First-principles data

| compound | symmetry | case | method | average DOS within approximately ±0.2 eV of the Fermi level [states/eV per atom] |
|---|---|---|---|---|
| Mo₈WNb₃ | Immm, #71 | (001) facet, 14.2 Å thick | HSE06 | 0.522 |
| AlAg₂ | P2₁/m, #11 | (010) facet, 8.9 Å thick | PBEsol | 0.293 |